Computed values

When the recoil ejection of OH from the surface of rearranged form of bare monoclinic HfO2(001), then modified (added HCl: 0.9 per nm²) (kick along the outward normal to the group OH as a whole, which has 2 O-Hf bonds to the surface and whose O lies 0.94 Å below the highest atom, 1.06 nm² cell at 0 K, one trajectory after a recoil of 7.646 eV) is calculated with r2SCAN molecular dynamics, the force pulling the OH back (at 73.22 fs) is 0.37 eV/Å.